DFT results

r2SCAN+rVV10 run on WTeSe/tungsten diselenide heterobilayer finished: adhesion energy = 17.5 meV Å⁻², interlayer distance d = 3.54 Å, interface dipole = 0.0286 eV
r2SCAN+rVV10 run on tungsten (110) (Im-3m) covered by dicobalt silicide (100) (Pnma), lattice match 2 finished: interface separation energy = 5.57 J/m^2, minimum distance across the interface d_min = 2.31 Å, ΔΦ (Co2Si relative to W) = -0.906 eV
r2SCAN+rVV10 with HSE06 band edges run on magnesium chloride/platinum dioxide heterobilayer finished: conduction band offset (MgCl2 relative to PtO2) = 3.09 eV
r2SCAN+rVV10 with HSE06 band edges run on indium (101) on top of Zr-terminated orthorhombic perovskite-structured calcium zirconate (010) finished: Schottky barrier Φ_n = 1.91 eV
r2SCAN+rVV10 run on Ni(001) on SnO2(100) (rutile structure) (remark: this method failed a lab check: a work of adhesion's change between two substrates) finished: work of interfacial separation per unit area = 2.13 J/m^2, work of adhesion (capped at twice the metal surface energy) = 2.13 J/m^2, contact angle (CA) = 106 degrees
r2SCAN+rVV10 run on gold (111) on top of rutile-structured tin dioxide (100) (remark: this method failed a lab check: a work of adhesion's change between two substrates) finished: work of interfacial separation per unit area = 0.760 J/m^2, work of adhesion (capped at twice the metal surface energy) = 0.761 J/m^2, contact angle (CA) = 112 degrees
r2SCAN+rVV10 run on calcium orthostannate (010) (Pbam) covered by tungsten diselenide (0001) (P63/mmc) finished: interface separation energy = 0.513 J/m^2, minimum distance across the interface d_min = 3.21 Å, interface dipole = 0.494 eV
r2SCAN+rVV10 run on K2PtS2 (011) (Immm) covered by gold (100) (Fm-3m), lattice match 2 (remark: this method failed a lab check: work of separation) finished: interface separation energy = 0.748 J/m^2